Computed values

## AlNb8Sb5 (I422)
DFT (r2SCAN) results
shear modulus of elasticity: 71 GPa
modulus of elasticity: 181 GPa

## BiRu4Ti2Sc (I4/mmm), (321)-oriented surface
DFT-PBEsol results
surface energy per unit area: 2.08 J/m²

## HfZnO3 (R3c)
hybrid DFT (HSE06) results
theoretical E_gap: 5.34 eV

## NbSiP (P4/nmm)
DFT (r2SCAN) results
atomic volume: 15.2 Å^3/atom

## In2MnI4 (I-42m)
r2SCAN+U+rVV10 results
bulk modulus: 12 GPa

## Sn2Hf5N4 (P-6m2)
DFT (r2SCAN) results
bulk modulus: 168 GPa

## ordered Sc2Se2.5S0.5 (F222)
hybrid DFT (HSE06) results
theoretical E_gap: 1.39 eV

## CdZnAlAsSe2 (P2)
DFT (r2SCAN) results
ionisation energy of a hydrogen-like donor: 16.5 meV
hydrogenic donor radius: 42.0 Å
static dielectric constant for point-charge screening: 10.4

## AuPd2Y7 (Cmc21)
DFT (r2SCAN) results
shear modulus of elasticity: 19 GPa
modulus of elasticity: 52 GPa

## Ta2C3 (R-3m)
DFT (r2SCAN) results
shear modulus of elasticity: 122 GPa
modulus of elasticity: 320 GPa

## PaTh3C4 (Cm)
DFT (r2SCAN) results
bulk modulus: 99 GPa

## orthorhombic Y3Ge5
DFT (r2SCAN) results
bulk modulus: 78 GPa

## Co3MgB2 (P6/mmm), (11-20)-oriented surface, NSP calculation
DFT (r2SCAN) results
surface energy per unit area: 2.71 J/m²

## Bi2Ba4O (I4mm)
r2SCAN+rVV10 results
magnetization M: 0.00 μB/atom

## Pt5Th3 (P-62m)
DFT (r2SCAN) results
density ρ: 15.75 g/cm3
energy above the convex hull of competing phases: 4 meV/atom
E_coh: 7.10 eV/atom
electronic density of states at the Fermi level N(EF): 0.46 per eV per atom

## SrLa2Cu2O6 (I4/mmm)
DFT (r2SCAN) results
density ρ: 6.66 g/cm3
energy above the convex hull of competing phases: 8 meV/atom
E_coh: 5.66 eV/atom